DFT results

1. InGaZnO₄ in a low-density amorphous state at 5.53 g/cm³, O atom (bonded to 2 In and 1 Ga at 1.89 to 2.16 Å), sample 7, generated by quenching, no defect introduced: DFT-r2SCAN (remark: such values missed their lab check; a learned potential made the glass) C_Q(¹⁷O) 5.54 MHz, electric-field-gradient (EFG) asymmetry η 0.57
2. amorphous In-Ga-Zn-O (In:Ga:Zn = 2:1:1), O atom (bonded to 1 In, 1 Ga and 1 Zn; to 1 In, 1 Ga and 2 Zn without the defect; 2.57 Å from the defect) at an O vacancy holding one H (charge -1; as H on metal; the missing O was bonded to 2 In and 2 Zn; nearest metals Zn at 1.5 Å, In at 2.1 Å, In at 2.2 Å, Zn at 2.4 Å and In at 3.4 Å): LAK on r2SCAN geometries (remark: such values missed their lab check; a learned potential made the glass; it may ionize in a larger cell; metals trap two of the electrons, and in HSE06 such forms are almost never as stable as charge +1) C_Q(¹⁷O) 5.31 MHz
3. amorphous In-Ga-Zn oxide (In:Ga:Zn = 1:2:1), O atom (bonded to 3 Ga at 1.85 to 1.95 Å), defect-free, quenched sample 4: r2SCAN with semicore states (remark: such values missed their lab check; a learned potential made the glass) C_Q(¹⁷O) 6.08 MHz
4. amorphous In-Ga-Zn-O (In:Ga:Zn = 4:2:3), O atom (bonded to 2 In and 2 Zn; 3.82 Å from the defect) at interstitial H (charge -1; as a hydroxyl; nearest metals In at 2.6 Å, In at 2.8 Å, Zn at 2.8 Å, In at 2.9 Å and Zn at 3.0 Å): DFT-r2SCAN (remark: such values missed their lab check; a learned potential made the glass; it may ionize in a larger cell; metals trap two of the electrons, and in HSE06 such forms are almost never as stable as charge +1) C_Q(¹⁷O) 2.72 MHz, electric-field-gradient (EFG) asymmetry η 0.48
5. amorphous In-Ga-Zn oxide (In:Ga:Zn = 1:1:4), O atom (bonded to 1 Ga and 3 Zn; 3.60 Å from the defect) at interstitial H (charge -1; as a hydroxyl; nearest metals Zn at 2.3 Å, In at 2.6 Å, Ga at 2.7 Å, In at 2.8 Å and Ga at 2.8 Å): DFT-r2SCAN (remark: such values missed their lab check; a learned potential made the glass; it may ionize in a larger cell; metals trap two of the electrons, and in HSE06 such forms are almost never as stable as charge +1) C_Q(¹⁷O) 2.73 MHz, electric-field-gradient (EFG) asymmetry η 0.71
6. amorphous In-Ga-Zn-O (In:Ga:Zn = 1:1:2), O atom (bonded to 2 In and 1 Zn; 3.23 Å from the defect) at an O vacancy holding one H (charge +1; as H on metal; the missing O was bonded to 1 In and 2 Zn; nearest metals Zn at 1.8 Å, Zn at 1.9 Å, In at 2.8 Å, Zn at 2.8 Å and Zn at 3.3 Å): HSE06 on r2SCAN geometries (remark: such values missed their lab check; a learned potential made the glass) C_Q(¹⁷O) 4.90 MHz
7. amorphous In-Ga mixed oxide with a molar In-to-Ga ratio of 3:1, O atom (bonded to 3 In and 1 Ga; 3.50 Å from the defect) at an O vacancy holding one H (charge +1; as H on metal; the missing O was bonded to 1 In and 2 Ga; nearest metals Ga at 2.1 Å, In at 2.3 Å, Ga at 2.7 Å, Ga at 3.3 Å and In at 3.5 Å): LAK on r2SCAN geometries (remark: such values missed their lab check; a learned potential made the glass) C_Q(¹⁷O) -2.40 MHz
8. amorphous In-Ga-Zn-O (In:Ga:Zn = 5:1:3), O atom (bonded to 1 Ga and 2 Zn; 3.74 Å from the defect) at interstitial H (charge -1; as a hydroxyl; nearest metals Zn at 2.4 Å, Ga at 2.5 Å, In at 2.6 Å, In at 2.7 Å and In at 2.8 Å): LAK on r2SCAN geometries (remark: such values missed their lab check; a learned potential made the glass; metals trap two of the electrons, and in HSE06 such forms are almost never as stable as charge +1) C_Q(¹⁷O) 4.97 MHz
9. amorphous In-Ga-Zn-O (In:Ga:Zn = 3:1:1), O atom (bonded to 1 In and 2 Ga; 3.60 Å from the defect) at interstitial H (charge +1; as a hydroxyl; nearest metals Ga at 2.4 Å, Zn at 2.7 Å, Zn at 2.8 Å, Zn at 2.9 Å and Ga at 3.0 Å): LAK on r2SCAN geometries (remark: such values missed their lab check; a learned potential made the glass) C_Q(¹⁷O) 4.84 MHz
10. amorphous In-Ga-Zn-O (In:Ga:Zn = 2:3:1), O atom (bonded to 1 In and 2 Ga; 2.95 Å from the defect) at an O vacancy holding one H (charge -1; as H on metal; the missing O was bonded to 1 In, 2 Ga and 1 Zn; nearest metals Zn at 1.5 Å, Ga at 1.8 Å, Ga at 2.1 Å, Zn at 2.6 Å and In at 3.6 Å): LAK on r2SCAN geometries (remark: such values missed their lab check; a learned potential made the glass; metals trap two of the electrons, and in HSE06 such forms are almost never as stable as charge +1) C_Q(¹⁷O) 2.86 MHz
11. amorphous In-Zn mixed oxide with a molar In-to-Zn ratio of 1:1, O atom (bonded to 3 In and 1 Zn; 2.63 Å from the defect) at an O vacancy holding two H (charge +2; as one H on metal and a hydroxyl; the missing O was bonded to 4 In; nearest metals In at 1.9 Å, In at 2.2 Å, In at 2.3 Å, In at 2.3 Å and Zn at 3.5 Å): HSE06 on r2SCAN geometries (remark: such values missed their lab check; a learned potential made the glass; the sign means little, as η is near 1) C_Q(¹⁷O) -1.37 MHz